Computed values

| Formula | Symmetry | System | Method | Remark | Result | experiment |
|---|---|---|---|---|---|---|
| ZrSi5N8 | R-3m | - | r2SCAN meta-GGA | - | lowest optical phonon at the zone centre (negative if imaginary) 107.8 cm⁻¹; mean lattice thermal conductivity at 300 K 8.361 W/(m K); lattice thermal conductivity across the c axis at 300 K 7.613 W/(m K); lattice thermal conductivity along the c axis at 300 K 9.855 W/(m K); mean lattice thermal conductivity at 300 K with a single isotope of each element 8.466 W/(m K) | - |
| calcium yttrium gold oxide Ca2YAuO6 | #225 | - | MACE-MPA-0 (machine-learned potential) | - | lowest optical phonon at the zone centre (negative if imaginary) -218.7 cm⁻¹ | - |
| francium cadmium hydride Fr2CdH4 | #139 | +1.8% [001]/[110] shear strain | PET-MAD-S 1.6+D3(BJ) (machine-learned potential) | doubtful: it relaxed to a cell whose proportions differ from the given one's by over 8% | lowest optical phonon at the zone centre (negative if imaginary) -62.90 cm⁻¹ | - |
| Ti-Mo-Au compound Ti5MoAu2 | #115 | - | PET-OMat-S (machine-learned potential) | - | lowest optical phonon at the zone centre (negative if imaginary) 91.29 cm⁻¹ | - |
| TaNbWMo | I4/mmm | -1% biaxial strain in the (001) plane | HSE06 hybrid DFT | - | lowest optical phonon at the zone centre (negative if imaginary) 117.6 cm⁻¹ | - |
| Ga2GeTe | I-42d | - | PET-MAD-S 1.6 (machine-learned potential) | - | lowest optical phonon at the zone centre (negative if imaginary) 63.89 cm⁻¹; mean lattice thermal conductivity at 300 K 10.07 W/(m K); lattice thermal conductivity across the c axis at 300 K 10.18 W/(m K); lattice thermal conductivity along the c axis at 300 K 9.853 W/(m K); mean lattice thermal conductivity at 300 K with a single isotope of each element 10.34 W/(m K) | - |
| Sr-Na-La-Ir compound Sr2NaLaIr | #123 | - | DFT (PBEsol) | - | lowest optical phonon at the zone centre (negative if imaginary) 56.66 cm⁻¹ | - |
| NaAlSe2 | C2/c | +1.6% biaxial strain in the (001) plane | HSE06 hybrid DFT | - | lowest optical phonon at the zone centre (negative if imaginary) 54.77 cm⁻¹ | - |
| molybdenum chloride MoCl6 | #162 | under 0.5 GPa | DFT-LDA | - | lowest optical phonon at the zone centre (negative if imaginary) 83.17 cm⁻¹ | - |
| ordered MgScMo0.5W0.5O4 | #12 | under 10 GPa | PET-OMat-S (machine-learned potential) | not the ground state; doubtful: it relaxed to a cell whose proportions differ from the given one's by over 8% | lowest optical phonon at the zone centre (negative if imaginary) 113.7 cm⁻¹ | - |
| Bi2GeO5 | #36 | biaxial ε_∥ = +1%, (001) plane | r2SCAN meta-GGA | - | lowest optical phonon at the zone centre (negative if imaginary) 50.83 cm⁻¹; mean electronic relative permittivity 4.801; long-wavelength refractive index (mean over directions) 2.191 | - |
| YZn2Si | Amm2 | - | DFT (PBEsol) | - | lowest optical phonon at the zone centre (negative if imaginary) 81.62 cm⁻¹ | - |
| Y3CuSi2Al3 | P-62m | - | PET-OMAD-S (machine-learned potential) | - | lowest optical phonon at the zone centre (negative if imaginary) 125.8 cm⁻¹ | - |
| Sc2CuZn3 | R-3m | - | DFT (PBEsol) | - | lowest optical phonon at the zone centre (negative if imaginary) 104.8 cm⁻¹; resistivity from phonons at 300 K (in the basal plane) 35.17 μΩ cm; resistivity from phonons at 300 K (along c) 35.45 μΩ cm; electron-phonon coupling constant λ 0.472; electrons' mean free path at 300 K 3.771 nm | - |
| t-HfO2 | - | - | r2SCAN meta-GGA | - | lowest optical phonon at the zone centre (negative if imaginary) 69.00 cm⁻¹; lattice thermal conductivity along the c axis at 300 K 3.676 W/(m K) | HfO2 (phase not stated): thermal conductivity = 1.1 W/(m K) (298 K) |
| ordered K0.8Li0.2I | #166 | - | DFT (PBEsol) | - | lowest optical phonon at the zone centre (negative if imaginary) 27.29 cm⁻¹; mean electronic relative permittivity 3.163; long-wavelength refractive index (mean over directions) 1.778; birefringence (extraordinary less ordinary index) -0.005 | - |
| chalcopyrite CdGeAs2 | - | ε_[110] = -1.5%, uniaxial | DFT (PBEsol) | - | lowest optical phonon at the zone centre (negative if imaginary) 40.79 cm⁻¹ | - |
| ruthenium platinum oxide RuPtO4 | #65 | under 4 GPa | HSE06 hybrid DFT | doubtful: the run may have ended in a false, metastable or unconverged electronic or spin state | lowest optical phonon at the zone centre (negative if imaginary) -1301 cm⁻¹ | - |
| La-Pt-Zn compound La2PtZn | #38 | - | PET-OMAD-S (machine-learned potential) | doubtful: it relaxed to a cell whose proportions differ from the given one's by over 8% | lowest optical phonon at the zone centre (negative if imaginary) 66.17 cm⁻¹ | - |
| OCl2 | #141 | - | rVV10 | - | lowest optical phonon at the zone centre (negative if imaginary) 72.48 cm⁻¹ | - |
| VTaCSe2 | #156 | ε_biax = +1.5% in the (11-20) plane, all other strains zero | r2SCAN+D3(BJ) | - | lowest optical phonon at the zone centre (negative if imaginary) 104.3 cm⁻¹ | - |
| silver mercury indium telluride Ag3Hg2In3Te8 | #81 | - | SevenNet-l3i5 (machine-learned potential) | - | lowest optical phonon at the zone centre (negative if imaginary) 17.61 cm⁻¹ | - |
| LaSeO3F | P-1 | -4.5% uniaxial strain along [001], other dimensions held | r2SCAN meta-GGA | - | lowest optical phonon at the zone centre (negative if imaginary) 35.97 cm⁻¹; mean electronic relative permittivity 2.845; long-wavelength refractive index (mean over directions) 1.687 | - |
| Rb2AuF | Cmcm | - | r2SCAN meta-GGA | - | lowest optical phonon at the zone centre (negative if imaginary) -55.23 cm⁻¹ | - |